Formula & Symmetry & Method & Result \\
\hline
Co4InGe6 & I-42m & DFT (r2SCAN) & Co 3d orbital occupancy per atom 8.0; normalized first moment of the occupied Co 3d projected density of states about E_F -2.28 eV; In 5s orbital occupancy per atom 1.1; normalized first moment of the occupied In 5s projected density of states about E_F -6.03 eV; In 5p orbital occupancy per atom 1.9; normalized first moment of the occupied In 5p projected density of states about E_F -5.41 eV \\
CaCoGa2 & R-3m & DFT (r2SCAN) & Co 3d orbital occupancy per atom 8.0; normalized first moment of the occupied Co 3d projected density of states about E_F -1.55 eV; Ga 4s orbital occupancy per atom 1.2; normalized first moment of the occupied Ga 4s projected density of states about E_F -6.68 eV; Ga 4p orbital occupancy per atom 2.6; normalized first moment of the occupied Ga 4p projected density of states about E_F -2.98 eV \\